{"compound": "reactant adduct in the vapor-phase ligand-exchange step Ta(CH₃)₃Cl₂ + SiH₂Cl₂ → Ta(CH₃)₂Cl₃ + SiH₂ClCH₃", "system": "S = 0", "method": "ωB97X-D3(BJ)", "ΔS with respect to the free reactants at 298 K and 1 bar [J/(mol K)]": -144.9, "Hirshfeld partial charge summed over the first reactant's atoms [e]": -0.01}
{"compound": "cubic rhodium aluminide", "space_group": "Pm3̄m", "system": "aluminum-on-rhodium antisite (Al_{Rh})", "method": "DFT-r2SCAN", "defect relaxation volume (216-site supercell) [Å^3]": 4.1, "distance from the point-defect atom to the closest aluminum atom [Å]": 2.65, "Bader charge of the Al defect atom [e]": 0.87}
{"compound": "cubic copper", "space_group": "Fm3̄m", "system": "Sc_Cu at the (111) extrinsic stacking fault", "method": "DFT-r2SCAN", "remark": "not checked against measurements", "E_seg at the site nearest the fault plane, negative for binding [eV]": -0.050}
{"compound": "a 2-atom Al cluster on monolayer 1T-PtSe2", "system": "lowest form found, unreacted with the surface", "method": "r²SCAN+rVV10", "remark": "this method missed its lab check; rests on an intact structure that is metastable against reacting with the surface", "Eb = [n E_adatom/slab − E_cluster/slab − (n − 1) E_slab]/n [eV]": 0.09, "dissociation energy for loss of one atom as an isolated adatom [eV]": 0.18, "per-atom energy with the bulk metal as zero [eV]": 1.63, "binding energy per atom relative to free atoms (positive = bound) [eV]": 2.11}
{"compound": "SiOCH, modeled as methylated amorphous SiO₂ with 2.8 Si-CH₃ and 1.4 OH per nm²", "system": "(tert-butylimido)tris(dimethylamido)tantalum adsorbed on a full inhibitor layer of (dimethylamino)trimethylsilane (bound by SiMe3(NMe2) + H* → SiC3H9* + C2H7N; 0.7 per nm²), surface cell area 1.45 nm², p = 10 Pa", "method": "transition-state theory on optB88-vdW//r²SCAN+rVV10", "remark": "not checked against measurements; one patch of a glass that a learned potential made; the slab may have a lower form; with estimated vibrations", "log10 θeq of the intact molecule at 250 °C, neglecting reactions": -4.4}
{"compound": "SiH4 adsorbed on hydroxylated rutile SnO2(110), with 4.7 terminal OH and 4.7 bridging OH per nm²", "system": "coverage 0.78 per nm², intact", "method": "r²SCAN+rVV10", "smallest interatomic distance between non-bonded adsorbate Si and surface O atoms [Å]": 3.11, "largest-magnitude change in Si-H bond length on adsorption (signed) [Å]": 0.003}
{"compound": "4H-SiC", "space_group": "P63mc", "system": "Mg on Si's site next to interstitial H, 4H polytype, charge 0, spin 1/2, on the quasi-cubic site of Si, about C1 symmetry, nucleus: Si with 4 C at 1.85 to 1.89 Å, 1.85 Å from the atom with the most spin, the higher in isotropic coupling's size of 2 such", "method": "PBEsol on HSE06 geometries", "Voronoi spin population of the atom [electrons]": 0.009}
{"compound": "neutral H loss channel in DEA to gaseous CHF₂CF₂CH₂F leaving CHF₂CF₂CHF⁻ as a loosely bound complex", "system": "parent molecule: 1,1,2,2,3-pentafluoropropane", "method": "ωB97M-V//ωB97X-D3(BJ)", "remark": "not checked against measurements", "thermochemical onset at 0 K [eV]": 1.74}